Task: estimate the r²SCAN result for tetragonal (P42/nmc) ZrO2 with Ga on 12.5% of the cation sites and compensating vacancies on 3.12% of the O sites (clamped to the polar phase's (111) plane at +2% biaxial strain, in its own lowest orientation, one quasi-random Zr28Ga4O62 cell) (remark: not checked against measurements; the tetragonal cell is distorted, and is tetragonal only on average).
Answer: smallest of the three pseudocubic lattice parameters 5.114 angstrom, intermediate axis length of the pseudocubic unit cell 5.122 angstrom and longest pseudocubic lattice constant 5.248 angstrom

Task: estimate the r²SCAN result for tetragonal P42/nmc Hf₀.₅Zr₀.₅O₂ with Y substituting 12.5% of the cation sites and charge-compensating vacancies on 3.12% of the O sites (clamped to the polar phase's (111) plane at -2% biaxial strain, in its own lowest orientation, one quasi-random Hf14Zr14Y4O62 cell) (remark: not checked against measurements; the tetragonal cell is distorted, and is tetragonal only on average).
Answer: smallest of the three pseudocubic lattice parameters 5.101 angstrom, intermediate axis length of the pseudocubic unit cell 5.128 angstrom and longest pseudocubic lattice constant 5.154 angstrom

Q: What does r²SCAN+rVV10 give for monoclinic (P21/c) HfO2 with Zr on 25% of the cation sites (stress-free, one quasi-random Hf24Zr8O64 cell)?
A: The smallest of the three pseudocubic lattice parameters is 5.100 angstrom, the intermediate axis length of the pseudocubic unit cell is 5.196 angstrom and the longest pseudocubic lattice constant is 5.268 angstrom.

Q: What does HSE06 give for tetragonal (P42/nmc) HfO2 with Y on 6.25% of the cation sites, Sc on 6.25% of the cation sites and compensating vacancies on 3.12% of the O sites (stress-free, one quasi-random Hf28Y2Sc2O62 cell) (remark: not checked against measurements; the tetragonal cell is distorted, and is tetragonal only on average)?
A: The smallest of the three pseudocubic lattice parameters is 5.101 angstrom, the intermediate axis length of the pseudocubic unit cell is 5.105 angstrom and the longest pseudocubic lattice constant is 5.135 angstrom.

Q: What does PBEsol give for non-polar orthorhombic (Pbcn) HfO2 with Y on 6.25% of the cation sites and Ta on 6.25% of the cation sites (stress-free, one quasi-random Hf28Y2Ta2O64 cell) (remark: not checked against measurements)?
A: The smallest of the three pseudocubic lattice parameters is 4.919 angstrom, the intermediate axis length of the pseudocubic unit cell is 5.206 angstrom and the longest pseudocubic lattice constant is 5.720 angstrom.

Task: estimate the LDA result for tetragonal P42/nmc Hf₀.₅Zr₀.₅O₂ with Sr substituting 3.12% of the cation sites and charge-compensating vacancies on 1.56% of the O sites (clamped to the polar phase's (111) plane at 0% biaxial strain, in its own lowest orientation, one quasi-random Zr16Hf15SrO63 cell) (remark: not checked against measurements).
Answer: smallest of the three pseudocubic lattice parameters 5.033 angstrom, intermediate axis length of the pseudocubic unit cell 5.034 angstrom and longest pseudocubic lattice constant 5.118 angstrom

Q: What does PBEsol give for monoclinic HfO₂, space group P21/c, doped with strontium (6.25% of cation sites) and containing 3.12% compensating oxygen vacancies (clamped to the polar phase's (111) plane at 0% biaxial strain, in its own lowest orientation, one quasi-random Hf30Sr2O62 cell) (remark: not checked against measurements; the monoclinic phase is strongly distorted)?
A: The smallest of the three pseudocubic lattice parameters is 5.085 angstrom, the intermediate axis length of the pseudocubic unit cell is 5.181 angstrom and the longest pseudocubic lattice constant is 5.386 angstrom.

Task: estimate the LDA result for tetragonal P42/nmc HfO₂ with Y substituting 12.5% of the cation sites and charge-compensating vacancies on 3.12% of the O sites (clamped to the polar phase's (111) plane at +2% biaxial strain, in its own lowest orientation, one quasi-random Hf28Y4O62 cell) (remark: not checked against measurements; the tetragonal cell is distorted, and is tetragonal only on average).
Answer: smallest of the three pseudocubic lattice parameters 5.099 angstrom, intermediate axis length of the pseudocubic unit cell 5.104 angstrom and longest pseudocubic lattice constant 5.104 angstrom

Q: What does r²SCAN+rVV10 give for tetragonal (P42/nmc) Hf0.5Zr0.5O2 with Sm on 6.25% of the cation sites and compensating vacancies on 1.56% of the O sites (stress-free, one quasi-random Hf15Zr15Sm2O63 cell) (remark: not checked against measurements; the tetragonal cell is distorted, and is tetragonal only on average)?
A: The smallest of the three pseudocubic lattice parameters is 5.106 angstrom, the intermediate axis length of the pseudocubic unit cell is 5.106 angstrom and the longest pseudocubic lattice constant is 5.180 angstrom.

Task: estimate the LDA result for HfO₂, tetragonal, S.G. P42/nmc, 12.5% of cation sites occupied by Ti (stress-free, one quasi-random Hf28Ti4O64 cell) (remark: not checked against measurements; the tetragonal cell is distorted, and is tetragonal only on average).
Answer: smallest of the three pseudocubic lattice parameters 4.983 angstrom, intermediate axis length of the pseudocubic unit cell 4.997 angstrom and longest pseudocubic lattice constant 5.126 angstrom

Task: estimate the r²SCAN result for polar o-ZrO₂ with 3.12% of the cations replaced by Ca and 1.56% of the O sites left vacant as compensation (clamped to the polar phase's (001) plane at -2% biaxial strain, in its own lowest orientation, one quasi-random Zr31CaO63 cell) (remark: not checked against measurements).
Answer: smallest of the three pseudocubic lattice parameters 4.974 angstrom, intermediate axis length of the pseudocubic unit cell 5.182 angstrom and longest pseudocubic lattice constant 5.311 angstrom

Q: What does PBEsol give for P42/nmc HfO₂ with 25 cation% Zr layered plane by plane into adjacent cation planes normal to the polar phase's c-axis (stress-free, Hf24Zr8O64 cell)?
A: The smallest of the three pseudocubic lattice parameters is 5.050 angstrom, the intermediate axis length of the pseudocubic unit cell is 5.051 angstrom and the longest pseudocubic lattice constant is 5.171 angstrom.